AgNiSnS4 (Imma) | r2SCAN meta-GGA | Ag 4d PDOS at EF (states/eV/Ag atom) 0.11 | Ni 3d PDOS at EF (states/eV/Ni atom) 0.40 | Sn 5s PDOS at EF (states/eV/Sn atom) 0.008 | Sn 5p PDOS at EF (states/eV/Sn atom) 0.022 | S 3p PDOS at EF (states/eV/S atom) 0.30
Ba3LaZnWReO12 (R3m) | r2SCAN shifted to the HSE06 gap | threshold energy for direct absorption of 1 per micrometer 3.65 eV | calculated absorption onset energy minus bandgap 0.06 eV | threshold energy for direct absorption of 10 per micrometer 3.78 eV | direct-transition absorption coefficient α(589 nm) 0.00 per μm | ideal solar cell efficiency η (thickness L = 0.5 μm, direct absorption) 0.7 %
ScPt2Sn (Cmcm) | r2SCAN meta-GGA | minimum platinum–tin bond distance d_min 2.73 angstrom | minimum scandium–platinum bond distance d_min 2.80 angstrom
K2YbMgBi2 (P-4m2) | r2SCAN+rVV10 shifted to the HSE06 gap | calculated absorption onset energy minus bandgap 0.32 eV | threshold energy for direct absorption of 10 per micrometer 1.50 eV | direct-transition absorption coefficient α(589 nm) 16 per μm | ideal solar cell efficiency η (thickness L = 0.5 μm, direct absorption) 27.7 %
Mg6Pt5Zn (P2/m) | r2SCAN meta-GGA | stiffness coefficient c46 14.0 GPa
LaZr3F15 (R3m) | r2SCAN+SOC | band gap Eg including spin-orbit coupling (r2SCAN) 6.68 eV
Tl2InAt3 (Immm) | HSE06 hybrid DFT | calculated minimum direct energy gap 1.56 eV | calculated Eg (with SOC) 1.07 eV | calculated minimum direct band gap with spin-orbit coupling 1.07 eV
juangodoyite Na2Cu(CO3)2 (P21/c) | r2SCAN+U | site-resolved magnetic moment (Cu) 0.69 μ_B